First-principles data

We ran r2SCAN+rVV10 on the (010) surface of β-Ga<sub>2</sub>O<sub>3</sub>, hydroxylated with 5.8 terminal and 5.8 bridging OH groups per nm², following adsorption of 1.5 HCl per nm² (cell area 1.37 nm²) (remark: from a provisional projection) and found that its average ICOHP of the Cl-Ga bonds for added Cl coordinated to 1 Ga is -6.20 eV and its avg. Cl-Ga bond order from ICOBI, added Cl on 1 Ga is 0.77.